Computed values

crystal  space group  case  functional  remark  result
layered perovskite Sr$_2$RuO$_4$  -  (100) surface plane, 5.7-Å-thick slab  HISS+SOC  doubtful: it includes the strain energy of another functional's geometry  γ$_{surf}$ 1.28 J/m^2
NbV$_3$O$_{10}$  Pm  -  r2SCAN+D3(BJ)  doubtful  effective mass of electrons 1.65 m₀
NiAgCu$_5$  I4mm  neutral copper-on-silver antisite defect ($\mathrm{Cu_{Ag}}$), 35-atom supercell, elemental reference states  r2SCAN+SOC  doubtful: it includes the strain energy of another functional's geometry  E$_{form}$ -0.23 eV
SnC  P2/m  -  r2SCAN  -  average DOS within approximately ±0.4 eV of the Fermi level 0.064 states/eV per atom